MACE-MPA-0+D3(BJ) (machine-learned potential) gives ordered BiOBr0.5I0.5 (P4mm, #99) a lowest optical phonon frequency at Γ (imaginary shown as negative) of 48.70 1/cm.

GFN1-xTB (tight binding) predicts that InGa4AlN6 (Cm, #8) has a bulk modulus B0 of 94 GPa.

optB88-vdW predicts that HfSnTe4 (I-4, #82) (+1.2% biaxial strain parallel to (001)) has a calculated direct band gap of 0.603 eV.

DFT-PBEsol predicts that delafossite CuLaO2 has a ρ of 5.501 g/cc, a nearest-neighbor distance averaged over all atoms of 1.952 angstrom, a cell parameter a of 3.819 angstrom and a ⟨dNN⟩ (La site, 6-fold coordination) of 2.424 angstrom. In the lab, CuLaO2 (R-3m) shows a = 3.833, c = 17.092 Å (delafossite).

rev-vdW-DF2 predicts that FeVN2Cl2 (P-6m2, #187) (under uniaxial strain of +1% in the [1-100] direction) has a mean lateral strain ε_lat of -0.285 %.

RPBE predicts that a 2D sheet of ordered HfSe0.75S1.25 (-2.4% in-plane biaxial strain) has a calculated band gap of 0.4 eV.

DFT-PBEsol predicts that Ge2As2STe4 (Cm, #8) (remark: doubtful: the gap is so narrow that the bands may be crossed or inverted) has a calculated band gap of 0.0 eV.

DFT-PBE predicts that TiHf2C2N (I4mm) has a calculated band gap of 0.0 eV.

DFT (r2SCAN) predicts that ordered Hf0.25Zr0.75S2 (C222, #21) has an E_form of -1.7 eV/atom.

DFT-PBE predicts that Co3Ni3Cd2C2 (P4mm, #99) (+0.5% biaxial strain parallel to (110)) has an average DOS within approximately ±0.2 eV of the Fermi level of 0.786 states/eV per atom, a spin polarization near the Fermi level of 12.22 %, a maximum local spin moment of 0.380 Bohr magnetons, an E_strain of 0.500 meV per atom and a mean in-plane normal stress in the tension-positive convention of 1.466 GPa.

PET-OMat-S+D3(BJ) (machine-learned potential) predicts that In3PAs2 (P6_3mc, #186) (remark: without LO-TO splitting) has a top zone-centre optical mode of 313 1/cm.

PBE+U predicts that LiFeVF6 (P4_2nm, #102) has an E_form of -3.0 eV/atom.

DFT-PBE predicts that c-BN ((111)-plane biaxial strain: +3%, cell clamped out of plane) has an E_strain of 31.85 meV per atom and a mean in-plane normal stress in the tension-positive convention of 27.04 GPa.

PW91 gives ordered Sn0.125Ge0.125Si0.75 (R3m, #160) a C33 of 156.2 GPa, a C44 of 47.31 GPa, a Poisson's ratio from the Hill-averaged bulk and shear moduli of 0.221, a calculated Vickers hardness (empirical relation) of 7.799 GPa, an aggregate compressional wave velocity VP of 6.599 km/s and a S-wave velocity of the polycrystalline material of 3.950 km/s.

PET-OMat-S (machine-learned potential) predicts that NaSb (P4/mmm) (-1% biaxial strain in the (001) plane) has an E_strain of 1.024 meV per atom and a mean in-plane normal stress in the tension-positive convention of -0.624 GPa.

DFT-PBEsol gives CaIn2 (P6_3/mmc, #194) (+1.2% biaxial strain parallel to (0001)) a cell volume per atom of 26 Å3/atom.